First-principles data

clean (111) facet of Cu, reaction [C2H5O]* + HfCp(NMe2)3 → NMe2* + [C2H5O]Hf(C5H5)(NMe2)2 (HfCp(NMe2)3 = (cyclopentadienyl)tris(dimethylamido)hafnium) at a full inhibitor layer of ethanol (bound by EtOH → C2H5O* + ½ H2; 4.7 per nm²), 1.48 nm² surface unit cell
functional: optB88-vdW//r²SCAN+rVV10
remark: not checked against measurements; the separated products may be too high
reaction energy between isolated reactants and isolated products: 0.59 eV